We ran PET-OMat-S (machine-learned potential) on the (11-20) CoPd2Ni surface (#160) (4.0 Å thick film) and found that its E_surf is 1.74 J/m^2.

When the (110) surface of CrRh2Te4 (C2/m) (7.5 Å film) is calculated with HSE06 (remark: doubtful: it includes the strain energy of another functional's geometry), the E_surf is 0.69 J/m^2.

When the (10-11) Fe3Ga2 surface (#166) (4.2 Å thick film) is calculated with PBEsol+SOC (remark: doubtful: it includes the strain energy of another functional's geometry), the E_surf is 1.88 J/m^2.

When the (010) surface of YScFe2CGe2 (Cm) (9.6 Å film) is calculated with PBEsol, the E_surf is 2.28 J/m^2.

We ran MACE-MPA-0 (machine-learned potential) on the (010) Ru3NiAl6 surface (#38) (4.3 Å thick film) and found that its E_surf is 1.68 J/m^2.

When the (11-20) surface of RbAmO2F2 (R-3m) (8.5 Å film) is calculated with HSE12s (remark: doubtful: it includes the strain energy of another functional's geometry), the E_surf is 0.34 J/m^2.

We ran MACE-MPA-0 (machine-learned potential) on the (110) NbW2Mo surface (#225) (11.2 Å thick film) and found that its E_surf is 3.00 J/m^2.

When the (010) Ba3Ag4Sn2 surface (#12) (9.6 Å thick film) is calculated with HSE06 (remark: doubtful: it includes the strain energy of another functional's geometry), the E_surf is 0.59 J/m^2.

We ran PBEsol on the (010) MgCdS2 surface (#8) (4.1 Å thick film) and found that its E_surf is 0.46 J/m^2.

When the (100) PbCdZn2Se4 surface (#82) (12.2 Å thick film) is calculated with vdW-DF2 (remark: doubtful: it includes the strain energy of another functional's geometry), the E_surf is 0.55 J/m^2.

We ran r²SCAN+D3(BJ)+SOC on the (11-20) NaCd4P3 surface (#166) (8.6 Å thick film) (remark: doubtful: it includes the strain energy of another functional's geometry) and found that its E_surf is 0.77 J/m^2.

When the (100) surface of Ag5Sn (Cmmm) (8.4 Å film) is calculated with r²SCAN+D3(BJ) (remark: doubtful: it includes the strain energy of another functional's geometry), the E_surf is 1.19 J/m^2.

We ran PET-OMat-S (machine-learned potential) on the (010) surface of CaRhBi (Pnma) (7.0 Å film) and found that its E_surf is 0.73 J/m^2.

We ran PET-MAD-S 1.6 (machine-learned potential) on the (110) WPt2Cu surface (#123) (7.8 Å thick film) and found that its E_surf is 2.57 J/m^2.

We ran r²SCAN on the (010) Ga2BP3 surface (#8) (16.3 Å thick film) and found that its E_surf is 0.91 J/m^2.

We ran r²SCAN+SOC on the (10-10) MnAl5 surface (#189) (4.0 Å thick film) and found that its E_surf is 1.13 J/m^2.